Calculated properties

crystal; space group; case; method; remark; result
a free-standing (010) film of 6 cation layers cut from polar orthorhombic (Pca21) ZrO2; -; polar axis c, with 2 × (O replaced by NH) on each face per 27 Å² cell; one-shot HSE06 on r2SCAN+rVV10 orbitals and geometries; "not checked against measurements; sensitive to the arrangement of H; the k-mesh can miss a band edge"; "E_vac − E_VBM averaged over both surfaces 6.25 eV; electron affinity E_vac − E_C (avg. of both sides) 1.58 eV; calculated bandgap energy (counting any surface states) 4.66 eV"
reaction SiCH3* + H* → CH4* + Si* on Si-terminated C54-TiSi2(111); -; -; rev-vdW-DF2; -; "carbon-silicon distance in the activated complex (bond being broken) 2.16 Å; d_TS(C-H), forming bond 1.37 Å; ν‡ (magnitude of the imaginary frequency, fixed slab) 1331 cm-1; total net Bader charge of the adsorbed species in the TS geometry -0.21 e; zero-point energy correction to the forward activation energy -0.09 eV"
a-SiO2 (4.1 OH/nm²); -; "reaction [C5H13O2Si]* + Mo(CO)6 → [C5H13O2Si]Mo(CO)5* + CO at a full inhibitor layer of trimethoxy(propyl)silane (bound by Si(nPr)(OMe)3 + H* → SiC5H13O2* + CH4O; 2.8 per nm²), less one molecule per cell,, 1.45 nm² surface unit cell"; r2SCAN+rVV10; "one patch of a glass that a learned potential made; the slab has a lower form"; "reacting Mo–O bond distance at the saddle point 2.77 Å; reacting Mo–C bond distance at the saddle point 2.83 Å"
the third transition state in the aqueous cleavage of the Si-H bond of SiH(GeH3)2-H (a cluster model of SiGe) by OH⁻; -; "3 further explicit waters, etchant at 1 mol/L, associative path; at this point: H transfer"; B3LYP-D4/C-PCM; -; "d(Si–H) for the bond to the leaving group 3.415 Å; unsigned wavenumber of the imaginary mode 1055 cm-1"
InGaZnO4 in a low-density amorphous state at 5.24 g/cm³; -; "In atom (bonded to 5 O; 3.59 Å from the defect) at an O vacancy holding two H (charge 0; as two H on metals; the missing O was bonded to 2 In and 2 Zn; nearest metals Zn at 2.1 Å, In at 2.2 Å, Zn at 2.6 Å, In at 3.2 Å and Ga at 3.4 Å)"; HSE06 on r2SCAN geometries; "such values missed their lab check, which had only other elements; a learned potential made the glass; includes a lasting rearrangement of the glass"; nuclear quadrupole interaction constant C_Q(¹¹⁵In) -213 MHz
H/Ru(0001) (1 ML, fcc hollow); -; "C atom (in C9H24NO3Si, which has no bond to the surface; bonded to 2 H, O and C; 4.1 Å above the adsorbate-free surface's top heavy atom; one of 2 alike) of reacted (3-aminopropyl)triethoxysilane (turned into C9H24NO3Si (with H from the slab, with no bond to the surface)), θ = 0.63 nm⁻²"; r2SCAN ΔSCF on r2SCAN+rVV10 geometries; "not checked against measurements; other products may be lower"; initial-state part of the C 1s shift (relative to C bonded to 2 H, O and C in gaseous APTES, after adding the adsorbate-free surface's work function) 1.79 eV
Pca2_1 HfO2 (010) slab in vacuum (2 cation layers); -; polar axis along c, in-plane lattice parameters relaxed, areas refer to the as-cut cell, clean surfaces; HSE06 on r2SCAN+rVV10 geometries; "not checked against measurements; the film left that phase as it relaxed, and what it became depends on the search"; "surface excess energy per unit area relative to the parent crystal, averaged over both sides 1.669 J m⁻²; relative energy with the bulk monoclinic (P21/c) phase set to zero 1443.6 meV per cation; abs(E_vac(top face) − E_vac(bottom face)) 0.01 eV"
gas-phase ion-pair formation e⁻ + W(CO)4(CNMe) → W(CO)3(CNMe)⁻ + CO⁺ + e⁻; -; CNMe: methyl isocyanide; PBE0-D3(BJ)//ωB97X-D3(BJ); not checked against measurements; thermodynamic energy threshold E_thr at 0 K 14.40 eV
gas-phase reaction WCl5(NiPr2) → WCl5 + NiPr2; -; -; CCSD(T)//PBE0-D3(BJ); "not checked against measurements; spin-orbit coupling is treated only roughly"; reaction enthalpy for bond cleavage at 298 K 196.3 kJ mol⁻¹
Si(001)-(2×1):H surface (termination intact outside the sites involved); -; "band of the rock of SiH2 bonded to Cl and Si (mixed with the motion of the slab's own bonds; one mode per cell) at the reacting site after the step SiH2Cl2(g) → SiH2Cl* + Cl* (at the two atoms of one dimer (bare Si and bare Si)), 2.4 nm² supercell"; rev-vdW-DF2; the product may have lower forms; harmonic frequency 460 cm-1
3R-MoS2; R3m; Na on Mo's site; HSE06; -; "E_ZPL (hole capture, initial charge -2) 0.75 eV; Franck–Condon relaxation energy on hole trapping by the -2 charge state 0.03 eV; E_em (radiative h⁺ capture, initial charge -2) 0.71 eV; emission FWHM at 300 K for hole capture in charge state -2 0.10 eV"
a-InGaZnO (In:Ga:Zn = 1:3:6); -; "O atom (neighbours Zn at 1.90 Å (which has 4 O), Zn at 1.91 Å (4 O), In at 2.00 Å (4 O); 3.73 Å from the defect) at an O vacancy (charge +2; the missing O was bonded to 1 Ga and 2 Zn; nearest metals Ga at 1.8 Å, Zn at 2.6 Å, Zn at 3.0 Å, Zn at 3.3 Å and Zn at 3.5 Å)"; r2SCAN ΔSCF; "not checked against measurements; a learned potential made the glass; includes a lasting rearrangement of the glass; without the cell's charged background, about 0.2 eV higher per unit of positive charge"; XPS chemical shift ΔE_b of the O 1s level relative to its mean in the defect-free film -0.54 eV